First-principles data

When tetragonal Zr₂SrPbO₆ [#121] is calculated with PBE (remark: doubtful), the electron effective mass is 0.50 electron masses.
When trigonal ZnMgPI [#156] is calculated with r²SCAN, the electron effective mass is 0.23 electron masses.
When monoclinic Bi₂Sb₂SeTe₅ [#8] is calculated with r²SCAN+D3(BJ) (remark: doubtful: the gap is so narrow that the bands may be inverted), the electron effective mass is 0.24 electron masses.
When orthorhombic Zr₂SrBaO₆ [#25] (-0.75% (001) biaxial strain) is calculated with PBEsol, the electron effective mass is 0.52 electron masses.
We ran PBE on GeSiO4 [I41md] (on the lattice of SnSiO4) and found that its electron effective mass is 0.19 electron masses.
We ran LDA on a two-dimensional structure of GeSnS₂Se₂ (remark: doubtful) and found that its electron effective mass is 0.31 electron masses.
When tetragonal scandium niobate (ScNbO₄) [#115] is calculated with PBEsol (remark: doubtful), the electron effective mass is 0.60 electron masses.
We ran PBE on rhombohedral LaSc₃O₆ [#146] (remark: doubtful) and found that its electron effective mass is 4.81 electron masses.
When InI [Pm-3m] is calculated with PBE, the electron effective mass is 0.30 electron masses.
We ran PBEsol on tetragonal VLuS₄ [#141] (uniaxial strain ε = -1% along [110]) and found that its electron effective mass is 0.50 electron masses.
We ran r²SCAN+D3(BJ) on orthorhombic CdSSe₄ [#31] (uniaxial strain ε = -0.8% along [100]) and found that its electron effective mass is 1.08 electron masses.
We ran AM05 on rhombohedral potassium niobate and found that its electron effective mass is 0.93 electron masses.
We ran r²SCAN+rVV10 on hexagonal MoSeTe [#187] and found that its electron effective mass is 0.65 electron masses.
When orthorhombic MoW₃O₁₂ [#38] (uniaxial strain ε = -2.4% along [010]) is calculated with PBE (remark: doubtful), the electron effective mass is 0.24 electron masses.
When zincblende aluminum phosphide (uniaxial strain ε = +3.6% along [110]) is calculated with LDA (remark: doubtful: the result may have an error that comes from the set-up or the analysis), the electron effective mass is 0.34 electron masses.
We ran GFN1-xTB (tight binding) on orthorhombic AlB₃N₄ [#44] (external pressure of 6 GPa) (remark: doubtful: the gap is so narrow that the bands may be inverted) and found that its electron effective mass is 0.56 electron masses.
We ran mBJ on rhombohedral In₂Cd₃O₆ [#160] and found that its electron effective mass is 0.28 electron masses.
In the lab, unstrained TiO2 (anatase, I41/amd) shows an electron mass of 1 m_e (approximate). When trigonal titanium dioxide (TiO₂) [#154] (under biaxial strain of +1.5% in the (0001) plane, other dimensions fixed) is calculated with GFN1-xTB (tight binding) (remark: doubtful), the electron effective mass is 2.03 electron masses.
When Sc3In2N5 [I4/mmm] is calculated with PBE, the electron effective mass is 0.31 electron masses.
We ran r²SCAN+D3(BJ) on monoclinic Mo₄SSe₇ [#6] (remark: doubtful) and found that its electron effective mass is 0.64 electron masses.
We ran PBE+D3 on trigonal SnGeSi₂O₈ [#143] (+1.6% (0001) biaxial strain) and found that its electron effective mass is 0.64 electron masses.
When rhombohedral SnZn₂GeO₆ [#146] is calculated with PBE, the electron effective mass is 0.18 electron masses.
When monoclinic In₅P₄As [#8] is calculated with AM05, the electron effective mass is 0.03 electron masses.
When monoclinic W₄Se₅Te₃ [#8] is calculated with PBE+D3(BJ) (remark: doubtful), the electron effective mass is 0.44 electron masses.
When TiSnS4 [P3m1] is calculated with PBE+D3(BJ), the electron effective mass is 0.77 electron masses.
We ran LDA on tetragonal Zr₂HfSiO₈ [#82] (remark: doubtful) and found that its electron effective mass is 2.60 electron masses.
When rhombohedral ZnSnSSe [#160] is calculated with PBEsol, the electron effective mass is 0.48 electron masses.
We ran optB88-vdW on monoclinic TiGe₂O₆ [#5] ([001] axis strained by +3%, remaining dimensions unchanged) and found that its electron effective mass is 1.48 electron masses.
We ran r²SCAN+D3(BJ) on trigonal HfSSe [#156] (-1.5% (0001) biaxial strain) and found that its electron effective mass is 0.49 electron masses.
When orthorhombic Sb₂WO₆ [#41] (-1% (010) biaxial strain) is calculated with r²SCAN (remark: doubtful), the electron effective mass is 1.14 electron masses.
We ran PBE on CdInGaO4 [Imma] and found that its electron effective mass is 0.16 electron masses.
When a sheet of TiSn2S6 (+0.75% biaxial strain in its plane) is calculated with PBE (remark: doubtful), the electron effective mass is 0.87 electron masses.